Crystal; System; Functional; Remark; Isotropic ¹⁴N hyperfine coupling a [MHz]; Axial ¹⁴N hyperfine coupling b (A∥ = a + 2b) [MHz]; Quadrupole coupling eQVzz/h of ¹⁴N [MHz]; Net spin on the atom (in its Voronoi cell) [electrons]
AlN (aluminum nitride); nitrogen vacancy defect complexed with yttrium substituting for aluminum, charge -1, spin 1, about Cs symmetry, nucleus: N with 4 Al at 1.86 to 1.95 Å, 3.65 Å from the atom with the most spin, mean of 2 alike; PBEsol on HSE06 geometries; the ground state is unsure; 11.8; 1.21; 0.15; 0.059